Calculated properties

## Hf2VS3Se3 (Cm), sheet, 2 layers
r2SCAN+D3(BJ) results
work function: 6.03 eV